Computed values

Compound  Space group  Method  Formation enthalpy [eV atom⁻¹]
NbSi  Pm-3m, cubic  RPA@r2SCAN  -0.14